r2SCAN meta-GGA run on Ga2Se2S (Cc) finished: electron mass (normal to the ab plane) = 0.19 m_e, electron mass (along b) = 0.26 m_e, electron mass (along a) = 0.28 m_e
r2SCAN+rVV10 run on Ba1 Se4 Sn1 Sr2 (Imma) finished: electron mass (along a) = 0.20 m_e, electron mass (along b) = 0.47 m_e, electron mass (along c) = 0.76 m_e
r2SCAN+U run on Cu1 Mn1 O14 P4 Ra2 (P1) finished: electron mass (along a) = 10 m_e
r2SCAN meta-GGA run on RbSrPO4 (Pnma) finished: electron mass (along b) = 0.44 m_e, electron mass (along c) = 0.46 m_e, electron mass (along a) = 0.48 m_e